Simulation summary

formula	space group	theory	Sommerfeld coefficient γ in r2SCAN [mJ/(mol K²)]
AlZr3O	Cmcm, no. 63	r²SCAN with the coupling to phonons	7.92
RhNdGe3	I4mm, no. 107	r²SCAN with the coupling to phonons	5.21
RhY2Si	Amm2, no. 38	r²SCAN with the coupling to phonons	7.80
Ba2PdCu	R3m	r²SCAN with the coupling to phonons	11.92